Computed values

Formula, Symmetry, System, Theory, Thermopower at 300 K for electron doping of 10²⁰ cm⁻³ in the DOS scattering model [μV K⁻¹], Thermopower at p = 10²⁰ cm⁻³ and T = 300 K with a scattering rate proportional to the density of states [μV K⁻¹]
cubic Ag₃AsO₄, P4̄3n, "temperature: 300, bands: hse06, doping: 20", "Boltzmann transport with scattering in proportion to the density of states (r2SCAN's bands fitted to HSE06's, with spin-orbit coupling)", -28, 213
FrCs4AgBi2, R-3m, "temperature: 300, doping: 20", scattering in proportion to the density of states in r2SCAN with spin-orbit coupling, -8, 154
cubic Ca₂Pb, Fm3̄m, "temperature: 300, doping: 20", scattering in proportion to the density of states in r2SCAN with spin-orbit coupling, -70, 157
tetragonal K₂AuAlAs₂, P4₂/m, "temperature: 300, doping: 20", scattering in proportion to the density of states in r2SCAN with spin-orbit coupling, -144, 111
KAsSeS, Cm, "temperature: 300, doping: 20", scattering in proportion to the density of states in r2SCAN with spin-orbit coupling, -32, 54
rhombohedral Sb₂Te₂Se, R3m, "temperature: 300, doping: 20", scattering in proportion to the density of states in r2SCAN with spin-orbit coupling, -26, 26